With HSE06 on r2SCAN geometries, we obtain for an O atom (bonded to 2 In and 1 Ga; 3.20 Å from the defect) at an O vacancy (charge 0; the missing O was bonded to 3 In; nearest metals In at 1.8 Å, In at 1.9 Å, In at 2.3 Å, Ga at 3.2 Å and Zn at 3.6 Å) in amorphous InGaZnO4 of low density (4.75 g/cm³) (remark: such values missed their lab check; a learned potential made the glass) a quadrupole coupling C_Q of ¹⁷O of 4.58 MHz.
With LAK on r2SCAN geometries, we obtain for an O atom (bonded to 3 In and 1 Zn at 1.94 to 2.22 Å) in amorphous InGaZnO_x (In/Ga/Zn molar ratio 5/1/3) (melt-quench model no. 3, without defects) (remark: such values missed their lab check; a learned potential made the glass) a quadrupole coupling C_Q of ¹⁷O of 2.70 MHz.
Calculations on an O atom (bonded to 2 In and 2 Ga; 3.68 Å from the defect) at an O vacancy holding two H (charge +2; as one H on metal and a hydroxyl; the missing O was bonded to 3 In and 1 Ga; nearest metals In at 2.1 Å, Ga at 2.1 Å, In at 2.4 Å, In at 2.6 Å and In at 3.3 Å) in amorphous In-Ga oxide (In:Ga = 2:1) with LAK on r2SCAN geometries (remark: such values missed their lab check; a learned potential made the glass) yield a quadrupole coupling C_Q of ¹⁷O of 3.18 MHz.
Calculations on an O atom (bonded to 3 Ga; 3.80 Å from the defect) at interstitial H (charge -1; as a hydroxyl; nearest metals Ga at 2.5 Å, Ga at 2.5 Å, Ga at 2.7 Å, Ga at 3.0 Å and Ga at 3.1 Å) in non-crystalline In-Ga oxide of metal composition In:Ga = 1:5 with LAK on r2SCAN geometries (remark: such values missed their lab check; a learned potential made the glass; metals trap two of the electrons, and in HSE06 such forms are almost never as stable as charge +1; includes a lasting rearrangement of the glass) yield a quadrupole coupling C_Q of ¹⁷O of 3.82 MHz.